Computed values

Task: estimate the r²SCAN + T-matrix and Boltzmann transport result for Mn at an interstitial site (Mn_{i}) in 4H-silicon carbide (space group #186) (4H polytype, charge +1, no free-carrier scattering, averaged over directions) (remark: this method missed its lab check on dopants that give free carriers; the defect's scattering is probably a little low).
Answer: κL at 300 K with 1 × 10¹⁷ defects/cm³ 428 W/m·K, phonon thermal conductivity at 300 K and a defect density of 1 × 10¹⁸ cm⁻³ 422 W/m·K, lattice heat conductivity for 1 × 10¹⁹ defects per cubic centimeter at 300 K 372 W/m·K, κph (T = 300 K, N_def = 1 × 10²⁰ cm⁻³) 218 W/m·K and phonon heat conductivity for 1 × 10²¹ defects per cubic centimeter at 300 K 86.8 W/m·K